DFT results

Calculations on BeAl<sub>2</sub>TiO<sub>6</sub> (Pnma, #62) with r2SCAN+U yield a crystal density of 3.91 g/cc.
With DFT-r2SCAN, we obtain for Y<sub>2</sub>Si<sub>3</sub> (Pnma, #62) a crystal density of 4.08 g/cc, a cohesive energy (E<sub>coh</sub>) of 5.17 eV atom⁻¹ and a N(E<sub>F</sub>) of 0.29 per eV per atom.
Calculations on CoGeNS<sub>2</sub> (Pmn2<sub>1</sub>, #31) with r2SCAN+rVV10 yield a crystal density of 4.70 g/cc, a decomposition energy ΔE<sub>d</sub> (compound minus competing phases) of 111 meV atom⁻¹ and a cohesive energy (E<sub>coh</sub>) of 4.30 eV atom⁻¹.
Calculations on AlF3 (I4132) with DFT-r2SCAN yield a crystal density of 2.25 g/cc, a decomposition energy ΔE<sub>d</sub> (compound minus competing phases) of 138 meV atom⁻¹ and a cohesive energy (E<sub>coh</sub>) of 5.29 eV atom⁻¹. When AlF3 (R-3c) is measured, the density is 3.07 g/cm³ (288 to 298 K) and the cohesive energy is 510 kcal/mol, or 5.53 eV per atom (298 K).